DFT results

thulium silver silicide (TmAgSi) (P-62m, hexagonal) was studied in r2SCAN, where its nearest-neighbour Ag–Si distance equals 2.65 Å and its nearest-neighbour Tm–Si distance equals 2.91 Å.